1. SiH(CH₃)₃ adsorbed on Ir(111) already carrying 7.8 Cl adatoms per square nanometre, A = 1.03 nm²: rev-vdW-DF2 (remark: the search may have missed a lower arrangement of the layer) C-Si bond length within the adsorbate 1.88 Å, Si-H bond length within the adsorbate 1.50 Å
2. bare a-Al₂O₃, surface Al atom (bonded to 3 O, and to N of the adsorbate; 0.1 Å below the adsorbate-free surface's top heavy atom) beside intact adsorbed SiMe3(NMe2), adsorbed at a surface density of 0.90 × 10¹⁴ per cm²: r2SCAN ΔSCF on r2SCAN+rVV10 geometries (remark: its lab check passed, but had no case like this; one small patch, and a learned potential made the glass; its calibration, in a metal, may not carry over; at best metastable, as a reacted form is lower) core-level Al 2p3/2 binding energy (from the vacuum level of the adsorbate-free surface, calibrated to one measured line) 79.01 eV
3. amorphous mixed oxide of indium, gallium and zinc in the atomic proportions 2:1:3, Ga atom (bonded to 4 O; 3.24 Å from the defect) at interstitial H (charge +1; as a hydroxyl; nearest metals Ga at 2.4 Å, Zn at 2.6 Å, Zn at 2.7 Å, In at 2.7 Å and Ga at 3.0 Å): LAK on r2SCAN geometries (remark: such values missed their lab check; a learned potential made the glass) quadrupole coupling C_Q of ⁷¹Ga -13.5 MHz
4. atomic H adsorbed on Al-terminated θ-CuAl2(001) precovered with 3.8 (Cp) per nm², 1.83 nm² cell: r2SCAN+rVV10//rev-vdW-DF2 (remark: the same calculation in rev-vdW-DF2 missed its lab check on clean surfaces; the surface itself rearranges; the search may have missed a lower arrangement of the layer; the clean surface's cell may differ in width) change in adsorption energy from the clean surface (positive if weaker) -0.13 eV